Computed values

WMo3S8 in P-6m2, +0.75% uniaxial strain along [11-20] by PBE+D3(BJ) => cell length a 3.151 Å, c 24.14 Å, D_calc 5.799 g/cm^3, average nearest-neighbor distance ⟨d_NN⟩ 2.399 Å, distance from molybdenum to the closest atom in its first coordination shell 2.397 Å, longest Mo–neighbour distance in the first coordination sphere 2.404 Å